Simulation summary

La6NbO12 (No. 148); r2SCAN; electric field gradient Vzz at La -12.0 ×10²¹ V/m²; EFG asymmetry (La) 0.86; size of the La NMR quadrupolar coupling CQ 59.5 MHz; highest zero-field quadrupole resonance frequency of the La nuclei 11.7 MHz; electric field gradient Vzz at Nb 8.50 ×10²¹ V/m²; EFG asymmetry (Nb) 0.00
Ca3FeAlZr2SiO12 (No. 122); r2SCAN+U shifted to the HSE06 gap; long-wavelength refractive index 1.87; electronic contribution to the dielectric constant 3.50; index of refraction at 589 nm 1.90; long-wavelength Δn 0.005; 589 nm birefringence 0.005; νd 39
NbRh (No. 123); r2SCAN; C_abs/V of a small sphere in water (400–700 nm) 9.8 μm²/μm³; C_abs/V of a small sphere in water (700–1350 nm) 4.9 μm²/μm³
CaCo(SeO4)2 (No. 148); r2SCAN+U; mean Bader basin volume V_Bader of Ca 13.4 Å³; mean Bader basin volume V_Bader of Co 9.1 Å³; mean Bader basin volume V_Bader of Se 8.0 Å³; mean Bader basin volume V_Bader of O 13.5 Å³
BaPtTe (No. 187); r2SCAN+rVV10; Fermi-level density of states g(EF) in the presence of SOC 0.06 per eV per atom
Mg3PtCu2 (No. 164); r2SCAN (remark: metallic, and in good metals electrons carry most of the heat); Pugh ratio (K/G) 2.56; longitudinal wave velocity 4.46 km s⁻¹; transverse speed of sound 2.26 km s⁻¹; mean sound speed 2.54 km s⁻¹; θ_Debye 304 K; κ_min 0.81 W/m-K
Rb2FeTe2 (Ibam); r2SCAN+rVV10 shifted to the HSE06 gap; long-wavelength refractive index 2.21; electronic contribution to the dielectric constant 4.87; index of refraction at 589 nm 2.69; long-wavelength Δn 0.393; 589 nm birefringence 1.307; direct absorption onset at α = 1 μm⁻¹ 2.27 eV
Ho2Co3Ge5 (No. 15); r2SCAN; cell volume per atom 15.9 A^3/atom
AgAuBr4 (C2/c); r2SCAN+rVV10; mean Bader basin volume V_Bader of Ag 20.5 Å³; mean Bader basin volume V_Bader of Au 20.7 Å³; mean Bader basin volume V_Bader of Br 31.0 Å³
Sc2HfZrP4 (No. 10); r2SCAN; free-carrier plasma energy without interband screening 5.28 eV; lowest principal unscreened plasma frequency 5.07 eV; lowest bulk plasmon energy 18.61 eV; fraction of incident sunlight absorbed by an opaque specimen 52 %; visible light transmittance of a 10 nm film 42 %; spectral width of the indefinite-permittivity range 0.00 eV
Mn3(SeO3)3·H2O (P-1); HSE06; computed energy band gap 4.00 eV
V4W4Mo (I4/mmm); r2SCAN; CIELAB lightness L* 80; a* value 1; CIELAB b* (+ yellow, − blue) 1; metric chroma C*ab 2
Zr2CoRu (No. 123); r2SCAN; saturation magnetization 0.19 T; spin polarization at the Fermi level 61 %
Ni2Mn3Fe(PO4)6 (No. 1); r2SCAN+U; mean Bader effective charge QB of Ni 1.46 e; mean Bader effective charge QB of Mn 2.09 e; mean Bader effective charge QB of Fe 2.07 e; mean Bader effective charge QB of P 3.90 e; mean Bader effective charge QB of O -1.45 e
ScRuPtZn (No. 47); r2SCAN; cell volume per atom 15.1 A^3/atom
Li3MnZr2Se6 (No. 12); r2SCAN; Mn 3d partial density of states at the Fermi level per eV per Mn atom 0.19; Zr 4d partial density of states at the Fermi level per eV per Zr atom 1.15; Se 4p partial density of states at the Fermi level per eV per Se atom 0.070